First-principles data

Formula; System; Functional; Remark; Result
reaction CH3CH(CH3)NC(CH3)(O)NCH(CH3)CH3* → iPr-amd* + O* on Cu(111); iPr-amd: N,N'-diisopropylacetamidinate; r²SCAN+rVV10//rev-vdW-DF2; not checked against measurements; reaction energy relative to isolated adsorbed species, without coadsorbate interactions -1.41 eV
cubic GaAs; Fe_Ga center, neutral charge state, spin moment 5 μB, defect density 1×10²⁰ cm⁻³; PBEsol (partly with r²SCAN force constants) + T-matrix and Boltzmann transport; "the same calculation in r2SCAN missed its lab check; leaves out scattering by the defect's spin or reorientation; the change in the bonds probably reaches beyond the atoms calculated"; "κL (300 K, defect mass perturbation only) 35.4 W/m-K; LTC at 300 K with the defect modelled solely by changes in interatomic force constants 29.1 W/m-K"
loss of Cl⁻ from TaFCl on gas-phase electron attachment to leave neutral TaF; -; ωB97M-V//ωB97X-D3(BJ); "not checked against measurements; a ground state's spin is unsure"; 0 K thermochemical threshold energy 1.23 eV
CH₂CN on Si-terminated CoSi₂(111); -; rev-vdW-DF2; -; "sum of net atomic Bader charges over the adsorbate -1.28 e; work function change upon adsorption at one adsorbate per 1.12 nm² -0.47 eV; harmonic ν_max of the adsorbate 3071 1/cm"
the aqueous cleavage of the Si-Br bond of SiH2(SiH3)-Br (a cluster model of silicon after a halogen's etch) by HF; 3 further explicit waters, etchant at 1 mol/L, associative path; LC-ωPBE-D3(BJ)/SMD//B3LYP-D4; "this method missed its lab check; rough, as its top isn't a saddle"; "Gibbs energy of activation at 25 °C taken as the largest increase from the reactants or any preceding minimum 35.6 kJ/mol; log10 of the Eyring rate constant per bond (s⁻¹) at 25 °C and 1 M etchant 6.6"
InSb-I; Cu_In center; r²SCAN+rVV10; -; "Q_Bader(Cu), q = -1 0.01 e; Q_Bader(Cu), q = -2 0.00 e"
the gas-phase dissociative electron attachment e⁻ + IrO2I → IrOI + O⁻; -; ωB97M-V//ωB97X-D3(BJ); "not checked against measurements; unsure, as CCSD(T) disagrees; includes a large, rough spin-orbit shift; a ground state's spin is unsure; spin-contaminated"; 0 K thermochemical threshold energy 3.47 eV
SiH₂F on Si-terminated Mo₃Si(110); -; r²SCAN+rVV10//rev-vdW-DF2; the same calculation in rev-vdW-DF2 missed its lab check; formation energy relative to HF(g), SiH₄(g) and H₂(g) -2.33 eV
CH₃CHCHC adsorbate on the Ni/Si-terminated NiSi(111) facet; -; rev-vdW-DF2; -; "shortest adsorbate-to-substrate C–Si bond distance 1.89 Å; shortest adsorbate-to-substrate C–Ni bond distance 1.92 Å; longest C–C bond in the adsorbed species 1.53 Å; r_max(C–H), adsorbate-internal bonds 1.11 Å"
gaseous FNO⁺; doublet, in loosely held pieces, cation of: nitrosyl fluoride; ωB97X-D3(BJ); -; "N–O interatomic distance 1.057 Å; N–F interatomic distance 2.597 Å; angle F-N-O 108 degrees"
Bi_Ga defect in a free-standing GaS monolayer; -; hybrid DFT (HSE06); such sites, shapes and spins missed their lab check; "total spin moment, charge state -2 0.0 μB; d(Bi–Ga) to the nearest neighbour at q = -2 2.62 Å; Bader partial charge on the Bi atom, cell charge -2 0.23 e"
bare W(110); "bis(ethylcyclopentadienyl)ruthenium adsorbed on a full inhibitor layer of aniline (bound by aniline → C6H6N* + ½ H2; 2.0 per nm²), less one molecule per cell,, 1.48 nm² cell"; r²SCAN+rVV10; not checked against measurements; ΔE_ads for the molecularly adsorbed state (negative = stable) -3.36 eV